First-principles data

Q: What does GGA-PBEsol give for rhombohedral manganese sulfide (MnS) (R-3m, rhombohedral) ((0001) in-plane biaxial strain of +1.6%, no out-of-plane cell relaxation)?
A: The mean distance to the nearest neighbour is 2.544 Å, the shortest distance from Mn to its first shell of neighbours is 2.544 Å and the longest distance from Mn to its first shell of neighbours is 2.544 Å.